With r2SCAN+D3(BJ), we obtain for a freestanding sheet of trigonal ordered PtSe0.25S1.75 (space group P3m1) (1-layer) a formation energy per atom of -0.4 eV per atom.